Computed values

hydroxylated α-cristobalite SiO2(101) with 4.9 single silanols per nm², reaction O-SiMe3* + MoO2Cl2 → O-MoO2Cl* + SiMe3Cl (inhibitor's displacement; following O-H* + SiMe3(NMe2) → O-SiMe3* + HNMe2; the grafted Si is bonded to one O of the surface), 1.63 nm² supercell by ωB97M-V//r2SCAN+rVV10 (remark: not checked against measurements) => activation barrier relative to the adsorbed state 1.94 eV, E_TS relative to separated reactants 1.25 eV, reverse barrier from the adsorbed products 1.66 eV, maximum uphill energy along the full pathway through desorption, from any state to any later one 1.94 eV
Si(100)(2×1)-Cl, one Cl atop each dimer atom, etch step (*Ge)2SiCl2 → the surface without it + SiCl2(g) (SiCl2 leaving; once the site has reacted with 1 Cl2; Ge in place of two of the site's Si neighbours), 1.18 nm² supercell by r2SCAN+rVV10 (remark: this method missed its lab check on barriers; a lower path may exist; includes the strain of a crowded layer) => E_a 1.14 eV, reverse barrier from the adsorbed products 0.22 eV, effective activation energy E_a,eff (largest uphill climb from any state to a later one, desorption included) 1.23 eV